1. La2TlO4F (C2/m): mTASK me* 0.38 m₀